First-principles data

crystal & space group & case & functional & remark & result \\
\hline
substitutional gadolinium at the Zr site in the 180° polarization domain wall lying on (100) in Pca2_1 ZrO$_{2}$ & - & with the tetragonal pattern reversed and the polar layers in register, charge -1, defect at (0, 0, 0) of the non-polar parent's cell, one defect per 51 Å² of wall, wall moving with oxygen crossing the cation plane & LDA on r2SCAN+rVV10 geometries & not checked against measurements; uncorrected for its images' field, which can attract the wall & migration barrier for the domain-wall step through the defect, easier direction 0.020 eV; E$_{b}$ (wall step through the defect, harder direction) 0.175 eV; largest overall uphill energy for the domain wall to get past the defect, easier of the two directions 0.291 eV; ΔE$_{barrier}$ for the DW to pass the defect, overall, harder direction 0.294 eV \\
amorphous 1:3:6 indium-gallium-zinc oxide & - & O atom (neighbours Zn at 1.90 Å (which has 3 O), Zn at 1.93 Å (3 O), Zn at 1.99 Å (4 O), Zn at 2.08 Å (4 O); H at 2.29 Å; 1.85 Å from the defect) at an O vacancy holding one H (charge 0; as H on metal; the missing O was bonded to 1 Ga and 3 Zn; nearest metals Zn at 1.6 Å, Zn at 1.7 Å, Zn at 1.8 Å, Zn at 3.5 Å and Zn at 3.5 Å) & r2SCAN meta-GGA & a learned potential made the glass; this form is never the stable one in HSE06 & atomic s spin population ρ$_{s}$ in the PAW sphere 0.005 electrons; p-electron spin moment of the atom within its PAW sphere 0.105 electrons \\
cubic AlIr & Pm$\bar{3}$m & unsupported 4.02-nm-thick nanosheet with (110) faces, made, 19 ML, T = 300 K, I ∥ [001] & RPBE on rescaled r2SCAN geometries & not checked against measurements & conductance per unit width in the ballistic limit 20.8 G₀/nm; area-normalized ballistic conductance 0.396 ×10¹⁵ S/m²; per-area ballistic conductance ratio (G/A)/(G/A)_bulk 1.15; bulk-normalized conductivity (CRTA, same τ as bulk) 0.902 \\
MoO$_{2}$Br$_{2}$* dissociation to MoOBr$_{2}$* + O* on O/Mo(110) with an initial coverage of 8.0 O atoms/nm² & - & A = 1.12 nm² & harmonic transition-state theory on RPBE//rev-vdW-DF2 & the barrier may be far too high, as the path may not begin at the reactant's lowest pose; the saddle has no imaginary mode on a rigid slab; the layer rearranges into a higher form than its reference, and a lower one may exist & lg(k$_{rev}$/s⁻¹) at 300 °C, site-normalised, unit coverages 6.3; log10 of the unblocked reaction probability per gas-surface encounter at 300 °C (no blocking by the layer) 0.0 \\
Si & - & Ge-C pair (Ge$_{Si}$–C$_{i}$), charge -1, spin 1/2, about Cs symmetry, nucleus: Si with 1 C at 1.76 Å and 2 Si at 2.28 Å, with the most spin & HSE06 hybrid DFT & the isotropic part lacks core polarization & ²⁹Si HFC A$_{xx}$ (principal value of smallest magnitude) -82.4 MHz; ²⁹Si hyperfine parameter A$_{2}$ (principal values ordered by magnitude) -82.8 MHz; ²⁹Si principal hyperfine coupling constant of largest magnitude -210 MHz \\
CaRh2Ge2 & I4/mmm & (111) top surface, current along [1-10], single crystal with fully diffuse surfaces & r2SCAN + a Boltzmann size-effect model & not checked against measurements; its bulk resistivity comes from a calculation that missed its lab check & 295 K resistivity of a square nanowire, 5 nm × 5 nm cross-section 63.6 μΩ·cm; 295 K resistivity of a square nanowire, 10 nm × 10 nm cross-section 40.1 μΩ·cm; 295 K resistivity of a square nanowire, 20 nm × 20 nm cross-section 28.0 μΩ·cm \\
aqueous conversion of [Ru(C6H15NO3)(H2O)3]³⁺ (octahedral, doublet, ligand bound by 2 alcohol OH and 1 amine N, protonated at alcohol O and coordinated alcohol O ×2) to [Ru(C6H16NO3)(OH)(H2O)4]³⁺ (octahedral, doublet, ligand bound by 1 alcohol OH, protonated at alcohol O ×2, amine N and coordinated alcohol O) & - & balanced by liquid water; ligand, in any protonation state: triethanolamine & PBE0-D3(BJ)/SMD//B3LYP-D4 with no outer waters & not checked against measurements & ΔG⦵ at 25 °C 36.7 kJ/mol \\
clean (2×2)-reconstructed GaN(0001) with gallium adatoms & - & reaction SiH4(g) → SiH3* + H* (dissociative adsorption; SiH3 goes to the Ga adatom and H to the Ga rest atom) at an adatom and the nearest rest atom (bare Ga and bare Ga), surface supercell of 1.05 nm² & RPBE//r2SCAN+rVV10 & not checked against measurements; other bonds change too; the product isn't quite the equation's & product energy referenced to the separated reactants -0.57 eV \\
S at the Σ9 symmetric tilt grain boundary with [1$\bar{1}$0] tilt axis and (114) habit plane in fcc Rh & - & lowest-energy site, one solute atom per 1.23 nm² & r2SCAN meta-GGA & - & distance from the S solute to the nearest Rh atom 2.26 Å; S solute charge from Bader analysis -0.33 e; atomic volume of the S solute (Voronoi) 13.4 Å³ \\
the gas-phase reaction SnCl4(SMe2) → SnCl4 + Me2S & - & - & a collision-limit estimate on ωB97M(2)//PBE0-D3(BJ) & not checked against measurements; at the collision or kT/h limit & log10 of the upper limit to the high-pressure-limit rate constant (s⁻¹) at 300 °C 13.1 \\
gaseous MoOCl(OH) & - & name: chloro(hydroxo)oxomolybdenum & ωB97M-V//ωB97X-D3(BJ) & - & energy change of the cation on relaxation from the neutral geometry -0.39 eV; ΔE for anion relaxation from the neutral equilibrium structure -0.19 eV \\
surface-hydroxylated α-Al$_{2}$O$_{3}$(0001) with bridge-bonded OH at an areal density of 15.3 nm⁻² & - & band of the O-H stretch of OH bonded to two Al (the higher in wavenumber of 2 such; 2 modes per cell) at the reacting site before the step O-H* + Hf(MeCp)2Me(OMe) → O-Hf(MeCp)2(OMe)* + CH4, simulation cell of 1.4 nm² & DFT (PBEsol) & not checked against measurements & infrared band strength per cell for out-of-plane polarisation 23 km/mol \\
tin-doped tetragonal ZrO$_{2}$ (P42/nmc) with 3.12% of cation sites taken by Sn and 3.12% of O sites empty without charge compensation & - & fully relaxed, single Zr$_{31}$SnO$_{62}$ SQS & DFT-LDA & not checked against measurements & shortest pseudocubic lattice parameter 5.034 Å; second-longest pseudocubic lattice parameter 5.038 Å; largest of the three pseudocubic cell lengths 5.109 Å \\
amorphous AlF3 & - & reaction Al* + 3 F* + 3 SiI4(g) → Al vacancy + AlI3(g) + 3 SiFI3(g) at a top Al atom (originally bonded to 5 F), 1.39 nm² cell & HSE06-D3(BJ)//r2SCAN+rVV10 & r2SCAN+rVV10 missed its lab check on which materials etch; one site of one small amorphous model & overall reaction energy per removed atom 3.37 eV \\
amorphous 1:1:4 indium-gallium-zinc oxide & - & O atom (bonded to 4 Zn; 3.34 Å from the defect) at interstitial H (charge -1; as a hydroxyl; nearest metals Zn at 2.2 Å, Zn at 2.4 Å, Zn at 2.4 Å, Ga at 2.6 Å and In at 2.9 Å) & LAK on r2SCAN geometries & such values missed their lab check; a learned potential made the glass; it may ionize in a larger cell; metals trap two of the electrons, and in HSE06 such forms are almost never as stable as charge +1 & C_Q (e²qQ/h) of ¹⁷O -1.13 MHz \\
diamond-cubic Ge & Fd-3m & Be on Ge's site & r2SCAN meta-GGA & - & d$_{min}$(Be–Ge), q = -2 2.23 Å; Be dopant offset from the lattice site at q = -2 0.08 Å \\
the gas-phase dissociative ionization e⁻ + nBuOH → CH2CH2OH + C2H5⁺ + 2 e⁻ & - & parent molecule: 1-butanol & r2SCAN-D4//ωB97X-D3(BJ) & - & thermochemical onset at 0 K 11.61 eV \\
gas-phase ligand-exchange reaction TaCl$_{5}$ + Si$_{2}$H$_{6}$ → TaHCl$_{4}$ + SiH$_{3}$SiH$_{2}$Cl & - & - & transition-state theory with Eckart tunneling on PW6B95-D3(BJ)//ωB97X-D3(BJ) & not checked against measurements & log10(k$_{∞}$/cm³ molecule⁻¹ s⁻¹) at 100 °C -24.2; log10(k$_{∞}$/cm³ molecule⁻¹ s⁻¹) at 200 °C -22.1; log10(k$_{∞}$/cm³ molecule⁻¹ s⁻¹) at 300 °C -20.7; log10(k$_{∞}$/cm³ molecule⁻¹ s⁻¹) at 400 °C -19.7 \\
gas-phase dissociation AcOnBu → CH3CH2CH2CH2OCO + CH3 & - & parent molecule: butyl acetate & ωB97M-V//ωB97X-D3(BJ) & not checked against measurements & BDE at 0 K 4.04 eV \\
hexagonal BRh & - & - & RPBE + Boltzmann transport with electron-phonon scattering & the same calculation in r2SCAN missed its lab check on Hall coefficients for a constant mean free path & ordinary Hall coefficient R$_{0}$ at 295 K in a weak field parallel to a (negative for electron-like carriers) 4.36 ×10⁻¹⁰ m³/C; ordinary part of the weak-field Hall coefficient at 295 K for H//c (R$_{H}$ < 0 if electron-like) -0.342 ×10⁻¹⁰ m³/C; 295 K ordinary Hall coeff. (low field, avg. over directions, − for electrons, + for holes) 2.79 ×10⁻¹⁰ m³/C; lattice-scattering-limited Hall mobility at 295 K based on averages over directions 34 cm2/V·s \\
amorphous In2O3 & - & In atom (neighbours O at 2.05, 2.13, 2.19 and 2.20 Å; H at 1.88 Å; nearest metal In at 3.32 Å; 1.88 Å from the defect) at an O vacancy holding one H (charge +1; as H on metal; the missing O was bonded to 3 In; nearest metals In at 2.2 Å, In at 2.2 Å, In at 2.3 Å, In at 3.8 Å and In at 3.8 Å) & r2SCAN ΔSCF & not checked against measurements; a learned potential made the glass; without the cell's charged background, about 0.2 eV higher per unit of positive charge & ΔBE(In 3d) relative to the In mean in the defect-free film 0.32 eV \\
gaseous 4-NCC6H4NH2 & - & name: 4-aminobenzonitrile & binary-encounter-Bethe (BEB) theory on Hartree-Fock orbitals with an ωB97M-V threshold & not checked against measurements & total electron ionization cross section at 10 eV 0.315 Å²; total electron ionization cross section at 12 eV 0.980 Å²; total electron ionization cross section at 15 eV 2.36 Å²; total electron ionization cross section at 20 eV 5.49 Å²; total electron ionization cross section at 30 eV 10.7 Å²; total electron ionization cross section at 50 eV 15.4 Å² \\
AlCl2 + SiH3 dissociation channel of the isolated Al(SiH3)Cl2 molecule & - & - & B2GP-PLYP-D3(BJ)//ωB97X-D3(BJ) & not checked against measurements & BDE at 0 K 2.97 eV \\
substitutional N on one Al site 2.3 Å below the Al-terminated θ-CuAl$_{2}$(001) surface & - & nitrogen relaxes away from the ideal site & rev-vdW-DF2 & metastable, as a structure with a displaced host atom lies lower & N height above the topmost atoms of the clean surface -3.74 Å; off-site relaxation distance of nitrogen 1.75 Å; distance between N and the closest Al atom 1.88 Å; Bader net atomic charge Q(N) -2.35 e; greatest distance moved by a host atom 0.82 Å \\
gaseous TiI3 & - & name: titanium triiodide & CCSD(T)//ωB97X-D3(BJ) & not checked against measurements; a large triples correction & adiabatic IP 8.00 eV \\
clean NiSi(010) (Pnma setting, b the shortest axis) & - & intact adsorbed H2O2, coverage 0.89 × 10¹⁴ cm⁻² & r2SCAN on r2SCAN+rVV10 geometries & the thin slab distorts; the surface is metastable, as it has a lower form; at best metastable, as a reacted form is lower & adsorbate-modified work function 4.82 eV \\
a-Si$_{3}$N$_{4}$ with an areal density of 4.3 per nm² for NH$_{2}$ and 4.3 per nm² for NH & - & reaction [C2H3O2]* + HfCp(NMe2)3 → NMe2* + [C2H3O2]Hf(C5H5)(NMe2)2 (HfCp(NMe2)3 = (cyclopentadienyl)tris(dimethylamido)hafnium) at a full inhibitor layer of acetic acid (bound by AcOH + NH2* → C2H3O2* + NH3; 4.3 per nm²), supercell area of 1.16 nm² & optB88-vdW//r2SCAN+rVV10 & not checked against measurements; a higher saddle may lie on the way; its edge-sharing tetrahedra may be unusually reactive; one patch of a glass that a learned potential made; the slab has a lower form & E$_{TS}$ − E(separated reactants) 2.32 eV; E$_{TS}$ − E$_{IS}$, with the adsorbed state as initial state (IS) 3.46 eV \\
neutral Si–N hydrolysis of Si(NH$_{2}$)$_{2}$(OH)-N(SiH$_{3}$)$_{2}$ (Si3N4 cluster model) in water & - & pure water, 3 explicit water molecules added, via the associative pathway & PBE0-D3(BJ)/SMD//B3LYP-D4 & this method missed its lab check; the change with temperature is unreliable; probably overstates the barrier, as another protonated group would leave first; ωB97M-V's Si-N barriers are far below those from measured etch rates & lg(k/s⁻¹) per bond from Eyring theory in pure H2O at 80 °C 1.7; lg(k/s⁻¹) per bond from Eyring theory in pure H2O at 160 °C 3.4 \\
bare Cu(111) & - & ordered monolayer of the carboxylic acid C12H24O2 (R-COOH → RCOO* + ½ H2, R = undecyl) & optB88-vdW on rev-vdW-DF2 geometries & not checked against measurements; a small difference, which magnifies errors & differential reaction energy per molecule from 3.64 to 4.55 molecules/nm² (negative = favorable) -2.3 eV; differential reaction energy per molecule from 4.55 to 5.21 molecules/nm² (negative = favorable) -1.9 eV \\
gaseous SiHMeCl2 & - & name: dichloro(methyl)silane & PBE0-D3(BJ)//ωB97X-D3(BJ) & not checked against measurements; the ion is at best metastable & vertical electron detachment energy of the anion 2.37 eV \\
regular Ga-O bond near the interface of amorphous Al2O3 on β-Ga2O3(-201) & - & 1.8 Å into the β-Ga2O3 from interface 1, total charge 0, reaction: Ga-O + H2 → Ga-H + H-O & HSE06 hybrid DFT & one path at one site in one model; the products have a lower arrangement; not checked against measurements & energy of the transition state relative to the final state 0.25 eV \\
fragmentation of an isolated ZnCl$_{2}$(AsH$_{3}$) molecule into ZnCl$_{2}$⁻ and AsH$_{3}$ upon electron attachment & - & - & CCSD(T)//ωB97X-D3(BJ) & not checked against measurements & thermochemical onset at 0 K -0.74 eV \\